We ran r2SCAN on r2SCAN+rVV10 geometries on a surface Hf atom (bonded to 6 O, and to O of the adsorbate; 1.3 Å below the adsorbate-free surface's top heavy atom) beside intact adsorbed iPrOH on bare monoclinic-phase HfO₂ (1̄11) substrate (surface concentration Γ = 0.76 nm⁻²) and found that its ground-state Bader charge of Hf is 2.65 e and its final-state partial charge on Hf from Bader analysis, including the charge of the core hole is 2.79 e.